mBEEF run on rock-salt ZrC finished: DOS within ~0.4 eV of E_F = 0.142 states/eV per atom
PBEsol run on Ag4PtAu intermetallic (P-3m1, no. 164), (1+1) SL finished: DOS within ~0.4 eV of E_F = 0.311 states/eV per atom
r²SCAN run on In2AlGaN3As (P3m1), 1 + 1 superlattice finished: DOS within ~0.4 eV of E_F = 0.065 states/eV per atom
PBEsol run on Cu2As2SeS (P21/c), 2 + 2 superlattice finished: DOS within ~0.4 eV of E_F = 0.134 states/eV per atom
LDA+SOC run on LaYOs4 intermetallic (Pmma, no. 51), (2+2) SL finished: DOS within ~0.4 eV of E_F = 1.006 states/eV per atom
WC run on Ta2NbMo3 (C2/m) finished: DOS within ~0.4 eV of E_F = 0.713 states/eV per atom
HSE06 run on YSiGe (I-4m2, no. 119), (1+1) SL finished: DOS within ~0.4 eV of E_F = 0.306 states/eV per atom
vdW-DF3-opt1 run on Pt6Sr2BC (P4mm, no. 99), (1+1) SL finished: DOS within ~0.4 eV of E_F = 0.282 states/eV per atom